Calculated properties

At the r2SCAN (on a learned potential's structures, which DFT didn't relax again where its forces were small, with any size correction from that potential's own relaxations) level, monoclinic NaCuO₂ in C2/m (ion: Na, by: vacancy, directions: 1) shows a migration barrier for vacancy-mediated Na diffusion of 0.09 eV.